{"formula": "tetragonal Rb2NaNiF6", "sg": "#139", "xc": "r2SCAN+U and HSE06", "remark": "has imaginary modes", "optical dielectric constant": 2.27, "index of refraction": 1.51, "birefringence Δn": 0.025, "electronic zero-frequency reflectivity R(0)": 0.041, "αel [Å³ per formula unit]": 10.2, "max. polar LO freq. [cm^-1]": 653}
{"formula": "monoclinic CaN", "sg": "#12", "xc": "r2SCAN and HSE06", "optical dielectric constant": 6.02, "ionic permittivity": 6.46, "index of refraction": 2.45, "birefringence Δn": 0.370, "electronic zero-frequency reflectivity R(0)": 0.177, "αel [Å³ per formula unit]": 5.24}
{"formula": "Zn2TeSe", "sg": "P-4m2", "xc": "HSE06", "optical dielectric constant": 6.73, "index of refraction": 2.59, "birefringence Δn": 0.002, "electronic zero-frequency reflectivity R(0)": 0.197, "αel [Å³ per formula unit]": 15.8}
{"formula": "cubic Rb2LiFeF6", "sg": "#225", "xc": "r2SCAN+U and HSE06", "optical dielectric constant": 2.26, "ionic permittivity": 7.54, "index of refraction": 1.50, "birefringence Δn": 0.000, "electronic zero-frequency reflectivity R(0)": 0.040, "αel [Å³ per formula unit]": 9.74}
{"formula": "tetragonal AgAlTe2", "sg": "#122", "xc": "HSE06", "optical dielectric constant": 7.20, "index of refraction": 2.68, "birefringence Δn": 0.027, "electronic zero-frequency reflectivity R(0)": 0.209, "αel [Å³ per formula unit]": 19.5}
{"formula": "triclinic CaSi2B2O8", "sg": "#2", "xc": "HSE06", "optical dielectric constant": 3.13, "index of refraction": 1.77, "birefringence Δn": 0.015, "electronic zero-frequency reflectivity R(0)": 0.077, "αel [Å³ per formula unit]": 10.7, "measured": "CaSi2B2O8 (danburite): refractive index = 1.63 (at 589 nm, single value); CaSi2B2O8 (danburite, Pnma): size of the birefringence = 0.006 (single crystal, at 589 nm)"}
{"formula": "Li4P2O7", "sg": "P-1", "xc": "r²SCAN", "optical dielectric constant": 2.33, "ionic permittivity": 2.90, "index of refraction": 1.53, "birefringence Δn": 0.021, "electronic zero-frequency reflectivity R(0)": 0.044, "αel [Å³ per formula unit]": 10.4}
{"formula": "orthorhombic Ca3Zr2O7", "sg": "#63", "xc": "r²SCAN", "remark": "has imaginary modes", "optical dielectric constant": 3.99, "index of refraction": 2.00, "birefringence Δn": 0.031, "electronic zero-frequency reflectivity R(0)": 0.111, "αel [Å³ per formula unit]": 19.5, "max. polar LO freq. [cm^-1]": 787}
{"formula": "monoclinic Pd(SO4)2", "sg": "#12", "xc": "HSE06", "optical dielectric constant": 3.77, "index of refraction": 1.94, "birefringence Δn": 0.790, "electronic zero-frequency reflectivity R(0)": 0.102, "αel [Å³ per formula unit]": 16.1}
{"formula": "tetragonal Cs2UO4", "sg": "#139", "xc": "HSE06", "optical dielectric constant": 3.51, "index of refraction": 1.87, "birefringence Δn": 0.133, "electronic zero-frequency reflectivity R(0)": 0.093, "αel [Å³ per formula unit]": 15.8}
{"formula": "antifluorite Li2Te", "sg": "#225", "xc": "HSE06", "optical dielectric constant": 4.62, "index of refraction": 2.15, "birefringence Δn": 0.000, "electronic zero-frequency reflectivity R(0)": 0.133, "αel [Å³ per formula unit]": 9.01}
{"formula": "monoclinic LaCrSbO6", "sg": "#9", "xc": "HSE06", "optical dielectric constant": 4.19, "index of refraction": 2.05, "birefringence Δn": 0.168, "electronic zero-frequency reflectivity R(0)": 0.118, "αel [Å³ per formula unit]": 14.8}
{"formula": "monoclinic CsMoP2O7", "sg": "#14", "xc": "r2SCAN+U and HSE06", "optical dielectric constant": 2.81, "ionic permittivity": 3.16, "index of refraction": 1.68, "birefringence Δn": 0.020, "electronic zero-frequency reflectivity R(0)": 0.064, "αel [Å³ per formula unit]": 15.0}
{"formula": "monoclinic NaCu(SO4)F", "sg": "#15", "xc": "r2SCAN and HSE06", "optical dielectric constant": 2.56, "index of refraction": 1.60, "birefringence Δn": 0.094, "electronic zero-frequency reflectivity R(0)": 0.053, "αel [Å³ per formula unit]": 7.60, "max. polar LO freq. [cm^-1]": 1227}
{"formula": "monoclinic Ba2Ag(PO4)2", "sg": "#12", "xc": "r2SCAN and HSE06", "optical dielectric constant": 3.05, "ionic permittivity": 4.01, "index of refraction": 1.75, "birefringence Δn": 0.273, "electronic zero-frequency reflectivity R(0)": 0.074, "αel [Å³ per formula unit]": 21.1}
{"formula": "LiUO2(PO4)·4H2O", "sg": "P4/n", "xc": "HSE06", "optical dielectric constant": 2.45, "index of refraction": 1.56, "birefringence Δn": 0.043, "electronic zero-frequency reflectivity R(0)": 0.048, "αel [Å³ per formula unit]": 16.5}
{"formula": "orthorhombic Sr2MnAs2", "sg": "#36", "xc": "HSE06", "optical dielectric constant": 7.89, "index of refraction": 2.81, "birefringence Δn": 0.097, "electronic zero-frequency reflectivity R(0)": 0.225, "αel [Å³ per formula unit]": 22.9}
{"formula": "trigonal CdZn3O4", "sg": "#156", "xc": "r²SCAN", "optical dielectric constant": 5.27, "ionic permittivity": 5.11, "index of refraction": 2.30, "birefringence Δn": 0.058, "electronic zero-frequency reflectivity R(0)": 0.155, "αel [Å³ per formula unit]": 14.4}
{"formula": "orthorhombic K2CuTaSe4", "sg": "#70", "xc": "HSE06", "optical dielectric constant": 4.54, "index of refraction": 2.13, "birefringence Δn": 0.300, "electronic zero-frequency reflectivity R(0)": 0.131, "αel [Å³ per formula unit]": 29.4}
{"formula": "rhombohedral Cs2LiAl3F12", "sg": "#166", "xc": "r²SCAN", "optical dielectric constant": 2.07, "ionic permittivity": 5.19, "index of refraction": 1.44, "birefringence Δn": 0.005, "electronic zero-frequency reflectivity R(0)": 0.033, "αel [Å³ per formula unit]": 15.5}
{"formula": "monoclinic SrBiCuOSe2", "sg": "#11", "xc": "HSE06", "optical dielectric constant": 8.28, "index of refraction": 2.88, "birefringence Δn": 0.842, "electronic zero-frequency reflectivity R(0)": 0.235, "αel [Å³ per formula unit]": 22.2}
{"formula": "MgBeSe2", "sg": "Cm", "xc": "HSE06", "optical dielectric constant": 4.94, "index of refraction": 2.22, "birefringence Δn": 0.011, "electronic zero-frequency reflectivity R(0)": 0.144, "αel [Å³ per formula unit]": 11.6}
{"formula": "orthorhombic Ba3Ga2N4", "sg": "#52", "xc": "r²SCAN", "optical dielectric constant": 6.36, "ionic permittivity": 21.6, "index of refraction": 2.52, "birefringence Δn": 0.114, "electronic zero-frequency reflectivity R(0)": 0.187, "αel [Å³ per formula unit]": 25.1}
{"formula": "antifluorite K2ReBr6", "sg": "Fm-3m", "xc": "r2SCAN+rVV10 and HSE06", "remark": "has imaginary modes", "optical dielectric constant": 3.59, "index of refraction": 1.90, "birefringence Δn": 0.000, "electronic zero-frequency reflectivity R(0)": 0.096, "αel [Å³ per formula unit]": 30.2, "max. polar LO freq. [cm^-1]": 238}
{"formula": "PbNi(SeO3)2", "sg": "Cmc21", "xc": "HSE06", "optical dielectric constant": 3.89, "index of refraction": 1.97, "birefringence Δn": 0.113, "electronic zero-frequency reflectivity R(0)": 0.107, "αel [Å³ per formula unit]": 17.0}
{"formula": "rhombohedral CdAl4Sb4S", "sg": "#160", "xc": "r2SCAN and r2SCAN+rVV10", "optical dielectric constant": 9.19, "ionic permittivity": 2.13, "index of refraction": 3.03, "birefringence Δn": 0.010, "electronic zero-frequency reflectivity R(0)": 0.254, "αel [Å³ per formula unit]": 49.5}
{"formula": "tetragonal Ag3SbO4", "sg": "#91", "xc": "HSE06", "optical dielectric constant": 5.01, "index of refraction": 2.24, "birefringence Δn": 0.005, "electronic zero-frequency reflectivity R(0)": 0.146, "αel [Å³ per formula unit]": 15.2}
{"formula": "rhombohedral Ba2YBiO6", "sg": "#148", "xc": "r²SCAN", "optical dielectric constant": 4.36, "ionic permittivity": 19.3, "index of refraction": 2.09, "birefringence Δn": 0.016, "electronic zero-frequency reflectivity R(0)": 0.124, "αel [Å³ per formula unit]": 20.0}
{"formula": "orthorhombic Sr4RhNbO8", "sg": "#65", "xc": "r²SCAN", "optical dielectric constant": 4.97, "ionic permittivity": 14.1, "index of refraction": 2.23, "birefringence Δn": 0.144, "electronic zero-frequency reflectivity R(0)": 0.145, "αel [Å³ per formula unit]": 26.7}
{"formula": "orthorhombic CaH4C4O6", "sg": "#20", "xc": "HSE06", "optical dielectric constant": 2.62, "index of refraction": 1.62, "birefringence Δn": 0.150, "electronic zero-frequency reflectivity R(0)": 0.056, "αel [Å³ per formula unit]": 11.4}
{"formula": "MnPdTeO6", "sg": "P-31c", "xc": "HSE06", "optical dielectric constant": 5.51, "index of refraction": 2.35, "birefringence Δn": 0.420, "electronic zero-frequency reflectivity R(0)": 0.162, "αel [Å³ per formula unit]": 15.0}
{"formula": "orthorhombic MgTa2S4", "sg": "#44", "xc": "r²SCAN", "optical dielectric constant": 11.2, "ionic permittivity": 2.88, "index of refraction": 3.34, "birefringence Δn": 1.068, "electronic zero-frequency reflectivity R(0)": 0.291, "αel [Å³ per formula unit]": 23.7}